Simulation summary

| compound | symmetry | case | functional | remark | result |
|---|---|---|---|---|---|
| GeSb2Se4 | I-4m2 | - | DFT (LDA) | doubtful: it includes the strain energy of another functional's geometry | formation enthalpy -0.1 eV/atom |
| hexagonal PbTlGeO₃F | #187 | - | DFT-PBEsol | - | V/N 20 Å³/atom |
| monoclinic Au₄V | #12 | -2.4% (001) biaxial strain, out-of-plane dimension fixed | PET-OMat-S (machine-learned potential) | - | energy difference ΔE with respect to the unstrained lattice 19.23 meV per atom; mean in-plane stress (negative in compression) -7.981 GPa |
| tetragonal Ni₄Pd₄Fe | #139 | - | DFT-PBEsol | - | average DOS within approximately ±0.2 eV of the Fermi level 1.024 states/eV per atom; spin polarization near the Fermi level -67.91 %; largest single-site spin moment (m_max) 3.084 μ_B |
| orthorhombic Pb₂SrBa₃O₈ | #38 | - | DFT-PBEsol | doubtful | directionally averaged hole effective mass (harmonic mean) 1.822 m₀ |
| cubic Mg₆Mo | #225 | - | DFT (LDA) | - | calculated bandgap energy 0.0 eV |
| rhombohedral InBi₃S₆ | #160 | - | rMS-RPBEl | - | calculated bandgap energy 1.1 eV |
| monoclinic CuPdRh₆ | #12 | C2/m configuration, 83% heteroatomic pairs | DFT-PBEsol | - | V/N 13 Å³/atom |
| hexagonal Mg₅Eu | #191 | - | DFT-r2SCAN | - | formation enthalpy -0.1 eV/atom |
| monoclinic InTlSe | #12 | - | DFT-r2SCAN | - | a-axis lattice constant 13.19 Å; lattice parameter b 4.244 Å; c-axis length 7.815 Å; volumetric mass density 7.235 g cm⁻³; mean distance to the closest neighbouring atom 2.890 Å; β (conventional cell) 123.3 ° |
| SrZrFe4Ge4 | C2/m | - | MACE-MPA-0 (machine-learned potential) | doubtful: it relaxed to a cell whose proportions differ from the given one's by over 8% | min. optical phonon freq. at Γ (imag. as negative) 60.56 cm-1 |
| rhombohedral SbGaSeTe₂ | #160 | - | vdW-DF-C09 | without LO-TO splitting | highest optical phonon frequency at Γ 190 cm-1 |
| triclinic SnPbS₂ | #2 | - | r2SCAN+rVV10 | - | calculated smallest direct gap 1.277 eV |
| triclinic C₂H₇N₃O₂ | #2 | - | TASK | - | calculated smallest direct gap 4.548 eV |
| tetragonal NiCa₂O₄ | #139 | AFM, alternating (110) planes | DFT-PBEsol | - | V/N 11 Å³/atom |
| Ca3CrO6 | R3 | - | MACE-MPA-0 (machine-learned potential) | - | min. optical phonon freq. at Γ (imag. as negative) 134.6 cm-1 |
| orthorhombic CFN | #44 | - | rVV10 | - | min. optical phonon freq. at Γ (imag. as negative) 131.0 cm-1 |
| rhombohedral Mg₂Pb₅Se₂Te₅ | #160 | +1.5% isotropic strain within the (0001) plane | DFT-HSE06 | - | strain perpendicular to the (0001) plane -1.443 % |
| tetragonal PbGeAs₂ | #115 | - | DFT-PBEsol | - | calculated bandgap energy 0.0 eV |
| rhombohedral AlInPSb | #160 | - | DFT-PBEsol | doubtful: it includes the strain energy of another functional's geometry | formation enthalpy -0.1 eV/atom |
| orthorhombic LiPtLa₂ | #26 | in the unit cell of La₂PtPd | DFT-PBEsol | - | average DOS within approximately ±0.2 eV of the Fermi level 0.975 states/eV per atom |
| tetragonal Al₇AsSb₆ | #119 | - | DFT-PBEsol | - | formation enthalpy -0.2 eV/atom |
| PuGa2 | P6/mmm | +1.5% biaxial strain in the (11-20) plane | WC | - | magnetic moment 1.9 Bohr magnetons per atom |
| orthorhombic Ga₆Fe₆Mn | #71 | - | TM | doubtful: it includes the strain energy of another functional's geometry | formation enthalpy -0.2 eV/atom |